Calculated properties

Formula  Symmetry  Case  Functional  Minimum of the magnetic-ion character at the VBM and at the CBM (DMFT, 0 if gapless or if the gap is set by a wide band) [%]
CaFeAs2  #11  double counting: fixed, bands: pbesol, kelvin: 600  PBEsol+DMFT at 600 K with a fixed double counting  0.00
Pd6BiSe2  #107  -  PBEsol+DMFT at 600 K with a fixed double counting  0.00